First-principles data

At the r²SCAN level, a Si dangling bond (backed by two N and one O) with the Si replaced by B, near the Si2N2O/Si(001) interface (distance from interface 1 into the amorphous Si2N2O: 3.5 Å) (remark: one site in one model; shallow levels aren't counted) shows a defect charge stable across the Si bandgap of 0.00 e.

At the HISS level, N on Si's site near the interface of HfO2 on Si(001) (1.8 Å into the Si from interface 1, the upper (001) face of Si against HfO2) (remark: one site in one model; shallow levels aren't counted; includes a wider rearrangement of the stack) shows a defect charge stable across the Si bandgap of -1 e.

According to r²SCAN, an O vacancy with added H and OH near the interface of Si4O5N2 on Si(001) (0.3 Å into the amorphous Si4O5N2 from interface 1) (remark: one site in one model; shallow levels aren't counted; a lower structure may be missing; its depth differs with its charge) has a defect charge stable across the Si bandgap of 0.00 e.

According to HSE06, an O vacancy with added 2 H near the interface of SiO2 on Si(001) (model 3) (distance from interface 1 into the amorphous SiO2: 1.8 Å) (remark: one site in one model; shallow levels aren't counted; its depth differs with its charge) has a defect charge stable across the Si bandgap of 0.00 e.